r2SCAN+U gives Li3FeO4 (space group Pmn21) a formation energy of -1.69 eV/atom.

DFT (r2SCAN) predicts that FeSiP (space group P4/nmm) has a formation energy of -0.06 eV/atom.

DFT (r2SCAN) predicts that Y2In3N5 (space group P2/m) has a formation energy of -0.69 eV/atom.

In the lab, Zn2SiO4 (R-3) shows a formation enthalpy of -1636.7 kJ/mol (298 K). r2SCAN+U predicts that Zn2SiO4 (space group R-3) (no spin) has a formation energy of -2.35 eV/atom.

DFT (r2SCAN) predicts that Hf2NiGe (space group P21/m) has a formation energy of -0.66 eV/atom.

r2SCAN+rVV10 predicts that Cd4AlPTe4 (space group I-4) has a formation energy of -0.45 eV/atom.

r2SCAN+rVV10 gives RaTe3 (space group P4bm) a formation energy of -1.03 eV/atom.

hybrid DFT (HSE06) predicts that K2La4Al3Nb2WO18 (space group P-3) has a formation energy of -3.00 eV/atom.

DFT (r2SCAN) gives Nb3MnC (space group P4/nmm) a formation energy of -0.23 eV/atom.

DFT (r2SCAN) gives Re3FeB4 (space group P-6m2) a formation energy of -0.21 eV/atom.

r2SCAN+rVV10 gives CuSeS3 (space group P21) a formation energy of -0.10 eV/atom.

r2SCAN+rVV10 gives Nb2Fe3Ge (space group P63/mmc) a formation energy of -0.25 eV/atom.

r2SCAN+rVV10 gives NiCuAuSe (space group Cmcm) a formation energy of 0.00 eV/atom.

DFT (r2SCAN) predicts that CrNb9O7 (space group P4/mmm) has a formation energy of -1.77 eV/atom.

DFT (r2SCAN) predicts that AgPdNbO4 (space group Ama2) (no spin) has a formation energy of -1.63 eV/atom.

DFT (r2SCAN) predicts that Ag3F8 (space group P21/c) has a formation energy of -1.24 eV/atom.

DFT (r2SCAN) predicts that ZnSc2S4 (space group Imma) has a formation energy of -1.71 eV/atom.

r2SCAN+rVV10 gives TiSiOF6 (space group P21/c) a formation energy of -3.48 eV/atom.

DFT (r2SCAN) gives ScVWO7 (space group P213) a formation energy of -2.77 eV/atom.

DFT (r2SCAN) predicts that Th2OsS (space group Cmcm) has a formation energy of -1.16 eV/atom.

DFT (r2SCAN) predicts that Ba2Sr3O5 (space group P-1) has a formation energy of -2.87 eV/atom.

LAK predicts that Rb3Al3Si20 (space group Pm-3n) has a formation energy of -0.04 eV/atom.

r2SCAN+rVV10 gives Cu2PSe4 (space group I-42m) a formation energy of -0.16 eV/atom.

r2SCAN+U predicts that La2NiO5 (space group Cccm) has a formation energy of -2.61 eV/atom.

DFT (r2SCAN) gives Hf2Zn (space group I4/mmm) a formation energy of -0.20 eV/atom.

r2SCAN+rVV10 gives TiMnAuP (space group P4/nmm) a formation energy of -0.76 eV/atom.

DFT (r2SCAN) predicts that TaRh3Ge3 (space group Pmc21) (no spin) has a formation energy of -0.45 eV/atom.

SCAN gives Mn4PbAs2 (space group P63/mmc) a formation energy of -0.15 eV/atom.

r2SCAN+rVV10 predicts that yttrium monocarbide (space group P-6m2) has a formation energy of -0.18 eV/atom.

DFT (r2SCAN) gives Fe4CoSiB2 (space group I4/mcm) a formation energy of -0.22 eV/atom.

r2SCAN+U+rVV10 gives CoWO3(SeO4) (space group Pmmn) a formation energy of -1.43 eV/atom.

r2SCAN+rVV10 gives WRh3As5 (space group P21/m) a formation energy of -0.41 eV/atom.